Computed values

## yttrium hexaboride (YB6) [#221], (110) surface, 8.6 Å film
r²SCAN results
surface energy σ: 2.87 J/m²

## Ti6CoSe2 [P-62m], (10-10) surface, 5.9 Å film
vdW-DF3-opt2 results
surface energy σ: 1.58 J/m²

## intermetallic Y5PtZn4 [#123], (110) surface, 10.0 Å film
HSE06 results
remark: doubtful: it includes the strain energy of another functional's geometry
surface energy σ: 1.16 J/m²

## intermetallic SrIrIn2Ga2 [#51], (001) surface, 21.8 Å film
PET-OMat-S (machine-learned potential) results
surface energy σ: 0.57 J/m²